Simulation summary

compound	case	functional	remark	ε(+2/+1) − E$_{VBM}$, a-In$_2$O$_3$ [eV]	ε(+1/0) − E$_{VBM}$, a-In$_2$O$_3$ [eV]
O vacancy with Mg in place of Hf beside it near the interface of amorphous HfO2 on amorphous In2O3	0.0 Å into the amorphous HfO2 from interface 1	HISS	one site in one model; a metastable level in HSE06; the same calculation in HSE06 missed its lab check	2.22	1.60